Compound; Case; Functional; Remark; Initial-state O 1s binding energy relative to the average for oxygen in the defect-free film [eV]; Change in the atom's initial-state O 1s binding energy on introducing the defect [eV]
amorphous In-Ga-Zn-O (In:Ga:Zn = 5:1:3); "O atom (bonded to 2 In and 1 Zn; to 3 In and 1 Zn without the defect; 2.37 Å from the defect) at an O vacancy (charge 0; the missing O was bonded to 3 In and 1 Ga; nearest metals In at 2.0 Å, In at 2.1 Å, In at 2.3 Å, Ga at 2.6 Å and In at 3.5 Å)"; r2SCAN; "not checked against measurements; a learned potential made the glass; it may ionize in a larger cell; with the core hole its sign may differ"; -0.27; -0.08